Calculated properties

(112̄0)-oriented CuPt-ordered GaP₀.₅As₀.₅ surface, film thickness 6.0 Å by MACE-MPA-0 (machine-learned potential) -> surface formation energy 0.64 J/m2
TiO₂(B) (space group C2/m), (100)-oriented surface, film thickness 11.6 Å by PBE+U -> surface formation energy 0.80 J/m2 [experimental value: TiO2 (rutile, P42/mnm): mean surface energy = 2.2 J/m² (surface enthalpy)]
(112̄0)-oriented wurtzite CdTe surface (space group P6₃mc), film thickness 6.9 Å by DFT (PBEsol) -> surface formation energy 0.25 J/m2
(100)-oriented ordered Zr₀.₅Ti₀.₅Si surface (space group Pmn2₁), film thickness 7.5 Å by AM05 (remark: doubtful: it includes the strain energy of another functional's geometry) -> surface formation energy 2.04 J/m2
(100)-oriented KAlF₄ surface (space group I4̄m2), film thickness 11.0 Å by DFT (PBEsol) -> surface formation energy 0.18 J/m2
HfWC (space group P3m1), (11-20) surface, 6.2 Å film by DFT (PBE) (remark: doubtful: it includes the strain energy of another functional's geometry) -> surface formation energy 3.03 J/m2
(010)-oriented TaW₂Ge₂Si₄ surface (space group Cm), film thickness 6.9 Å by MACE-MPA-0 (machine-learned potential) -> surface formation energy 1.65 J/m2
(110)-oriented NiCu₃ surface (space group Pmmm), film thickness 8.2 Å by DFT (PBE) (remark: doubtful: it includes the strain energy of another functional's geometry) -> surface formation energy 1.84 J/m2
(001)-oriented face-centered cubic Ru surface, film thickness 3.8 Å by DFT (PBE) -> surface formation energy 2.92 J/m2
(001)-oriented Hf₂Ag surface (space group I4/mmm), film thickness 17.7 Å by DFT (PBE) (remark: doubtful: it includes the strain energy of another functional's geometry) -> surface formation energy 2.76 J/m2
(100)-oriented ScTaB₂ surface (space group Pmn2₁), film thickness 9.4 Å by PET-MAD-S 1.6 (machine-learned potential) -> surface formation energy 2.95 J/m2
(100)-oriented Ag₂GeO₃ surface (space group Pmmn), film thickness 4.6 Å by DFT (PBE) (remark: doubtful: it includes the strain energy of another functional's geometry) -> surface formation energy 0.65 J/m2
(010)-oriented Sc₄AlInN₆ surface (space group C2/m), film thickness 9.4 Å by DFT (LDA) (remark: doubtful: it includes the strain energy of another functional's geometry) -> surface formation energy 2.84 J/m2
(112̄0)-oriented ordered AlP₀.₅As₀.₅ surface (space group P3m1), film thickness 11.9 Å by PBE+D3(BJ) (remark: doubtful: it includes the strain energy of another functional's geometry) -> surface formation energy 0.94 J/m2
(112̄0)-oriented BaCuP surface (space group P6₃/mmc), film thickness 4.1 Å by DFT (LDA) -> surface formation energy 0.82 J/m2
(100)-oriented PdZnAl₄ surface (space group I422), film thickness 12.4 Å by PET-OMAD-S (machine-learned potential) -> surface formation energy 1.18 J/m2